At the a collision-limit estimate on ωB97M-V//PBE0-D3(BJ) level, the gas-phase reaction BiMe2(NEt2) → BiMe2 + NEt2 (remark: not checked against measurements) shows a log10 of an upper bound on the high-pressure rate constant in s⁻¹ (200 °C) of 0.9, a log10 of an upper bound on the high-pressure rate constant in s⁻¹ (300 °C) of 4.1 and a log10 of an upper bound on the high-pressure rate constant in s⁻¹ (400 °C) of 6.4. According to a collision-limit estimate on ωB97M-V//PBE0-D3(BJ), the gas-phase reaction RhCp(C2Me2)(CO) → RhCp(CO) + butyne (C2Me2: 2-butyne, butyne: 2-butyne) (remark: not checked against measurements; a ground state's spin is unsure) has a log10 of an upper bound on the high-pressure rate constant in s⁻¹ (200 °C) of -0.3, a log10 of an upper bound on the high-pressure rate constant in s⁻¹ (300 °C) of 3.0 and a log10 of an upper bound on the high-pressure rate constant in s⁻¹ (400 °C) of 5.3. At the a collision-limit estimate on ωB97M-V//PBE0-D3(BJ) level, the gas-phase reaction [SrI2]2 → 2 SrI2 (remark: not checked against measurements) shows a log10 of an upper bound on the high-pressure rate constant in s⁻¹ (200 °C) of -4.6, a log10 of an upper bound on the high-pressure rate constant in s⁻¹ (300 °C) of -0.5 and a log10 of an upper bound on the high-pressure rate constant in s⁻¹ (400 °C) of 2.4. According to a collision-limit estimate on ωB97M-V//PBE0-D3(BJ), the gas-phase reaction Sr(mmp)2 → Sr(mmp) + mmp (mmp: 1-methoxy-2-methyl-2-propoxo) (remark: not checked against measurements) has a log10 of an upper bound on the high-pressure rate constant in s⁻¹ (200 °C) of -28.3, a log10 of an upper bound on the high-pressure rate constant in s⁻¹ (300 °C) of -19.7 and a log10 of an upper bound on the high-pressure rate constant in s⁻¹ (400 °C) of -13.7. At the a collision-limit estimate on r²SCAN-D4//PBE0-D3(BJ) level, the gas-phase reaction [GaH2(NH2)]2 → 2 GaH2(NH2) (remark: not checked against measurements) shows a log10 of an upper bound on the high-pressure rate constant in s⁻¹ (200 °C) of -1.8, a log10 of an upper bound on the high-pressure rate constant in s⁻¹ (300 °C) of 1.9 and a log10 of an upper bound on the high-pressure rate constant in s⁻¹ (400 °C) of 4.5. At the a collision-limit estimate on ωB97M(2)//PBE0-D3(BJ) level, the gas-phase reaction MoCl5(OEt) → MoCl5 + OEt (remark: not checked against measurements) shows a log10 of an upper bound on the high-pressure rate constant in s⁻¹ (200 °C) of -3.2, a log10 of an upper bound on the high-pressure rate constant in s⁻¹ (300 °C) of 0.8 and a log10 of an upper bound on the high-pressure rate constant in s⁻¹ (400 °C) of 3.7. At the a collision-limit estimate on CCSD(T)//PBE0-D3(BJ) level, the gas-phase reaction SnCl2(NH2)2 → SnCl(NH2)2 + Cl (remark: not checked against measurements) shows a log10 of an upper bound on the high-pressure rate constant in s⁻¹ (200 °C) of -23.1, a log10 of an upper bound on the high-pressure rate constant in s⁻¹ (300 °C) of -16.1 and a log10 of an upper bound on the high-pressure rate constant in s⁻¹ (400 °C) of -11.2. According to a collision-limit estimate on CCSD(T)//PBE0-D3(BJ), the gas-phase reaction TeCl(NMe2) → TeCl + NMe2 (remark: not checked against measurements; spin-orbit coupling is treated only roughly) has a log10 of an upper bound on the high-pressure rate constant in s⁻¹ (200 °C) of -3.5, a log10 of an upper bound on the high-pressure rate constant in s⁻¹ (300 °C) of 0.3 and a log10 of an upper bound on the high-pressure rate constant in s⁻¹ (400 °C) of 3.0. According to a collision-limit estimate on r²SCAN-D4//PBE0-D3(BJ), the gas-phase reaction Rh(thd)(CO)2 → Rh(CO)2 + thd (thd: 2,2,6,6-tetramethyl-3,5-heptanedionato) (remark: not checked against measurements) has a log10 of an upper bound on the high-pressure rate constant in s⁻¹ (200 °C) of -23.9, a log10 of an upper bound on the high-pressure rate constant in s⁻¹ (300 °C) of -15.8 and a log10 of an upper bound on the high-pressure rate constant in s⁻¹ (400 °C) of -10.1. At the a collision-limit estimate on CCSD(T)//PBE0-D3(BJ) level, the gas-phase reaction AlEt2 → AlEt + Et (remark: not checked against measurements) shows a log10 of an upper bound on the high-pressure rate constant in s⁻¹ (200 °C) of 1.6, a log10 of an upper bound on the high-pressure rate constant in s⁻¹ (300 °C) of 4.7 and a log10 of an upper bound on the high-pressure rate constant in s⁻¹ (400 °C) of 6.9. At the a collision-limit estimate on PBE0-D3(BJ) level, the gas-phase reaction SEt2 → SEt + Et (remark: not checked against measurements) shows a log10 of an upper bound on the high-pressure rate constant in s⁻¹ (200 °C) of -12.1, a log10 of an upper bound on the high-pressure rate constant in s⁻¹ (300 °C) of -6.5 and a log10 of an upper bound on the high-pressure rate constant in s⁻¹ (400 °C) of -2.5. At the a collision-limit estimate on r²SCAN-D4//PBE0-D3(BJ) level, the gas-phase reaction Sn(dmae)2 → Sn(dmae) + dmae (dmae: 2-dimethylaminoethoxo) (remark: not checked against measurements) shows a log10 of an upper bound on the high-pressure rate constant in s⁻¹ (200 °C) of -17.5, a log10 of an upper bound on the high-pressure rate constant in s⁻¹ (300 °C) of -10.7 and a log10 of an upper bound on the high-pressure rate constant in s⁻¹ (400 °C) of -5.9.